[ωB97X-D3(BJ)] gaseous Co(SiH3)(CO)⁺, doublet, cation of: carbonyl(silyl)cobalt: zero-point energy E_ZP = 0.879 eV, lowest harmonic frequency = 79 cm⁻¹, highest harmonic vibrational frequency = 2334 cm⁻¹
[PBEsol (partly with r2SCAN force constants) + T-matrix and Boltzmann transport] ZnInGaO4 [No. 160], Hf_Ga center, ordered structure, charge state +1, phonon-carrier scattering neglected, defect concentration 1×10²⁰ cm⁻³, directionally averaged (remark: the same calculation in r2SCAN missed its lab check on dopants that give free carriers; the real, disordered material conducts heat much less well): LTC at 300 K with the defect modelled solely by its mass difference ΔM = 20.4 W/(m·K)
[LAK + Landauer transport] the Σ9 (114)[1-10] symmetric tilt grain boundary in fcc Ir (remark: the same calculation in r2SCAN missed its lab check; a lower structure may exist): ASR (area-specific resistance) = 0.573 fΩ m², mean probability of electron backscattering at the interface = 53.6 %, G/A (Landauer) = 0.9355 ×10¹⁵ S/m²
[ωB97M-V//ωB97X-D3(BJ)] the gas-phase dissociation AlFBr2⁺ → AlFBr⁺ + Br (remark: not checked against measurements): ΔE of dissociation at 0 K = 1.41 eV
[r2SCAN-D4//ωB97X-D3(BJ)] gaseous GeMe2(SiH3), name: dimethyl(silyl)germanium (remark: not checked against measurements): ionization energy without geometry relaxation = 7.41 eV, adiabatic IP = 6.61 eV, vertical EA = 0.77 eV, EA (adiabatic) = 1.55 eV, first VDE of the corresponding monoanion = 2.13 eV
[ωB97X-D3(BJ)] the reactant complex of the gas-phase insertion NbI5 + SiCl2 → Nb(SiCl2I)I4, singlet: scissile Nb–I bond distance = 2.86 Å, Nb-I Mayer bond order (bond broken by the reaction) = 0.74, Nb–Si distance (bond formed in the reaction) = 3.69 Å, Nb–Si Mayer BO (bond made in the reaction) = 0.04, Si–I distance (bond formed in the reaction) = 2.68 Å, Si–I Mayer BO (bond made in the reaction) = 0.70
[B2GP-PLYP-D3(BJ)//ωB97X-D3(BJ)] dissociative electron attachment to gas-phase BBrI yielding I⁻ and BBr (remark: not checked against measurements): thermochemical threshold E_th(0 K) = -0.84 eV
[rev-vdW-DF2] AlH2I/Al3Sc(111) with mixed Al/Sc termination (remark: this method missed its lab check; some starts fell apart, so it may be short-lived): surface binding energy of the adsorbate, E_b (negative if bound) = -1.91 eV, ΔE_f (vs. Al(s), HI(g), H2(g)) = -1.96 eV
[r2SCAN+rVV10] a vacancy of S beside a vacancy of S in the same plane in free-standing monolayer GeS (puckered) (remark: a further charge may be stable): most stable charge state for E_F at midgap = 0.00 e
[PBEsol] ZrO2 (polar orthorhombic, No. 29) doped with Al and Ta on 12.5% and 12.5% of the cation sites respectively, zero stress, single Zr24Al4Ta4O64 SQS, single domain, axis 1 ∥ long axis, axis 3 ∥ P (fluorite reference) (remark: not checked against measurements; uncertain, as one strain is very soft): piezoelectric coefficient d33 = -3.6 pm/V, piezoelectric coefficient d31 = -11.5 pm/V, piezoelectric coefficient d32 = -2.0 pm/V, piezoelectric coefficient d15 = -10.1 pm/V, piezoelectric coefficient d24 = 8.5 pm/V
[transition-state theory on RPBE] single Si adatom on the Co(0001) surface (remark: the same calculation in r2SCAN+rVV10 missed its lab check on barriers; only a scale, as the barrier is under 3 kT): site-to-site jump frequency per path along the easiest direction at 25 °C = 2.5e+11 s⁻¹, site-to-site jump frequency per path along the easiest direction at 100 °C = 4.1e+11 s⁻¹, site-to-site jump frequency per path along the easiest direction at 250 °C = 7.3e+11 s⁻¹, site-to-site jump frequency per path along the easiest direction at 400 °C = 1e+12 s⁻¹
[ωB97M-V//ωB97X-D3(BJ)] gas-phase dissociative electron attachment e⁻ + InMe2(dmp) → InMe(dmp) + CH3⁻, dmp: 3-dimethylaminopropyl (remark: not checked against measurements): thermochemical threshold E_th(0 K) = 2.80 eV
[r2SCAN+rVV10] H2O adsorbed on H-terminated Ge(111), with one H on each top Ge atom, not dissociated, surface concentration 0.80E14 cm-2: q_ads (Bader, net) = -0.01 e, ΔE_vac on adsorption = -0.12 eV
[harmonic transition-state theory on optB88-vdW//rev-vdW-DF2] PH3* ⟶ PH2* + H* at the Si-terminated (011) facet of RhSi (MnP structure type, lattice constants b < a < c) (remark: the same calculation in rev-vdW-DF2 missed its lab check on barriers; the barrier may be too low, as DFT didn't follow the whole path): base-10 logarithm of the forward reaction rate constant in s⁻¹ at 200 °C = 8.4, base-10 logarithm of the forward reaction rate constant in s⁻¹ at 300 °C = 9.1, base-10 logarithm of the forward reaction rate constant in s⁻¹ at 400 °C = 9.7, log10 of the reverse rate constant in s⁻¹ at 300 °C, per site at unit coverages = 6.6, log10 of the reaction probability per gas-surface collision at 300 °C = 0.0
[optB88-vdW//r2SCAN+rVV10] bare W(110) surface, tetrakis(dimethylamido)zirconium adsorbed on a full inhibitor layer of aniline (bound by aniline → C6H6N* + ½ H2; 2.0 per nm²), supercell area of 1.48 nm² (remark: not checked against measurements; its electronic state is in doubt): non-dissociative adsorption energy (negative if bound) = -1.13 eV
[ωB97M-V/SMD//B3LYP-D4] Si–N bond cleavage in the silicon nitride cluster model Si(NHSiH3)2(OH)-NHSiH3 by two HF molecules in aqueous solution, associative reaction path, 1 M etchant as a preformed complex, 3 added explicit waters (remark: this method missed its lab check): ΔG of the reactant complex vs. separated reactants (25 °C) = 18.9 kJ/mol, ΔG‡(TS1) vs. separated reactants (Si–F formation + H transfer, 25 °C) = 39.6 kJ/mol, relative Gibbs energy of the intermediate adduct (25 °C, separated reactants taken as zero) = -0.5 kJ/mol, G_rel(TS2) at 25 °C (Si–N bond rupture, isolated reactants = 0) = 0.3 kJ/mol, ΔG of the product complex vs. separated reactants (25 °C) = -53.9 kJ/mol
[PBEsol (partly with r2SCAN force constants) + T-matrix and Boltzmann transport] baddeleyite (ZrO2), Al_Zr center, net charge -1 per defect, number density 1 x 10^20/cm^3, scattering by free charge carriers excluded (remark: the same calculation in r2SCAN missed its lab check on dopants that give free carriers; the defect's scattering is probably a little low; the host's anharmonic force constants fit less well than usual): mean inverse phonon lifetime at 1.5 THz from defect-induced force-constant changes alone = 2.3 ns⁻¹, mean inverse phonon lifetime at 2 THz from defect-induced force-constant changes alone = 8.6 ns⁻¹, mean inverse phonon lifetime at 3 THz from defect-induced force-constant changes alone = 100 ns⁻¹, mean inverse phonon lifetime at 4 THz from defect-induced force-constant changes alone = 110 ns⁻¹, mean inverse phonon lifetime at 6 THz from defect-induced force-constant changes alone = 97 ns⁻¹, mean inverse phonon lifetime at 8 THz from defect-induced force-constant changes alone = 140 ns⁻¹
[ωB97M-V//ωB97X-D3(BJ)] Br⁻ formation from gaseous ZrBr4 by electron-induced ion-pair dissociation, leaving ZrBr3⁺ (remark: not checked against measurements): thermochemical threshold E_th(0 K) = 8.58 eV
[RPBE ΔSCF on r2SCAN+rVV10 geometries] gaseous (cyclopentadienyl)trimethoxotitanium (TiCp(OMe)3), C atom (bonded to 3 H and O; one of 3 alike), free gas-phase molecule: E_B(C 1s) (E_vac = 0, calibrated to one experimental line) = 291.67 eV, C 1s core-level shift with respect to C bound to 4 H atoms in gaseous CH4 = 0.83 eV
[PBEsol] otherwise H-covered Si(001)-2×1, band of the Si-Si stretch of SiH2 bonded to Cl and Si (mixed with the motion of the slab's own bonds; one mode per cell) at the reacting site after the step SiH2Cl2(g) → SiH2Cl* + Cl* (at the two atoms of one dimer (bare Si and bare Si)), 2.4 nm² cell (remark: the product may have lower forms): harmonic wavenumber = 451 cm⁻¹
[rev-vdW-DF2 on r2SCAN+rVV10 geometries] glassy Si4O5N2, one CO2 molecule (remark: not checked against measurements; a learned potential made the glass; for the intact gas, which may also react with the glass): incorporation energy at the lowest-energy site (relative to the isolated gas species, negative if bound, median of 5 supercells) = -0.27 eV
[LAK + Boltzmann transport with a constant mean free path] ReGa3 [No. 136], geometry optimized at the r²SCAN level (remark: the same calculation in r2SCAN missed its lab check): ordinary Hall coefficient for B ∥ a and ω_cτ ≪ 1 at 295 K (R_H < 0 for electrons) = 6.37 ×10⁻¹⁰ m³/C, low-field ordinary Hall coeff. (295 K, B ∥ c, n-type negative) = -23.0 ×10⁻¹⁰ m³/C, directionally averaged low-field Hall coefficient R_0 at T = 295 K = -3.42 ×10⁻¹⁰ m³/C
[r²SCAN] ordered Hf0.5Zr0.5O2 [No. 7], C_O–C_O complex, polar orthorhombic phase, Hf and Zr in alternate (001) planes, charge -2, at a 4-fold site of O and a 3-fold site of O, C1 symmetry, local vibrational mode: the highest of 2, mainly a stretch of C-C: proportion of the vibrational mode's kinetic energy carried by the other atom of the defect's C pair = 0.52, proportion of the vibrational mode's kinetic energy carried by one atom of the defect's carbon pair = 0.47
[r²SCAN] wurtzite GaN co-doped with Ca (4.17% of cation sites) and Nb (2.08% of cation sites), zero stress, one Ga45Ca2NbN48 special quasirandom structure (SQS) (remark: the same calculation in r2SCAN+rVV10 missed its lab check): optical dielectric constant normal to the c-axis = 5.54, ion-clamped dielectric constant parallel to c = 5.71